Computed values

Q: What does PBEsol give for the (11-20) surface of Cs5CuSb2 in R-3m (9.5 Å film)?
A: The calculated min. direct gap is 0.311 eV.

Q: What does HSE06 give for AlBN₂ in R3m?
A: The calculated min. direct gap is 5.380 eV.

Q: What does HISS give for the (11-20) surface of TiSe in P-6m2 (6.7 Å film)?
A: The calculated min. direct gap is 0.597 eV.

Q: What does r²SCAN give for cubic dimagnesium germanide?
A: The calculated min. direct gap is 1.668 eV.
Experimentally, it has a smallest direct gap of 1.64 eV (antifluorite, E0 transition at k = 0, tentative assignment, electroreflectance).